Simulation summary

We ran DFT (r2SCAN) on SiGe (F-43m) with Se on 3.12% of the Si sites (7.3×10²⁰ cm⁻³) (ordered alloy, periodic array of neutral dopants, at the undoped r2SCAN lattice, site symmetry -43m) (remark: not checked against measurements) and found that its mean nearest-neighbour distance of selenium is 2.602 Å, its Se displacement from the substitutional site is 0.00 Å, its mean nearest-neighbour distance at the substitution site in the pristine host is 2.402 Å, its average relative lattice constant change expected on relaxing the supercell is 0.200 %, its solute lattice expansion coefficient (linear strain per solute number density) is 2.73 Å³ and its computed E_g(strained) − E_g(unstrained) for the dopant-induced lattice strain alone is 0.009 eV.
When selenium-doped GaP (F-43m) with a dopant concentration of 7.7×10²⁰ atoms/cm³ (3.12% of the phosphorus replaced) (neutral impurities periodically arranged on sites of -43m symmetry, cell dimensions from r2SCAN for the undoped crystal) is calculated with DFT (r2SCAN) (remark: not checked against measurements), the mean nearest-neighbour distance of selenium is 2.525 Å, the Se displacement from the substitutional site is 0.00 Å and the mean nearest-neighbour distance at the substitution site in the pristine host is 2.361 Å.